compound & symmetry & system & method & remark & substitution energy E$_{sub}$ [eV] \\
\hline
In$_{4}$P$_{3}$As & R3m & Pb substituting for In (Pb$_\text{In}$) (site 3 of 4), 1 of 16 replaced & WC & doubtful: it includes the strain energy of another functional's geometry & 1.36 \\